- wurtzite GaN with 8.33% Lu on the cation sublattice, (0001) film at -2% biaxial strain, one quasi-random Ga44Lu4N48 cell: r²SCAN (remark: not checked against measurements) squared thickness-mode coupling factor k_t² 1.0 %
- amorphous In-Ga oxide (In:Ga = 3:1), Ga atom (bonded to 4 O; 3.97 Å from the defect) at an O vacancy (charge 0; the missing O was bonded to 3 In and 1 Ga; nearest metals Ga at 1.6 Å, In at 1.9 Å, In at 2.4 Å, In at 2.5 Å and In at 3.7 Å): r²SCAN (remark: such values missed their lab check; a learned potential made the glass) gallium-71 quadrupolar coupling C_Q 29.0 MHz, electric-field-gradient (EFG) asymmetry η 0.86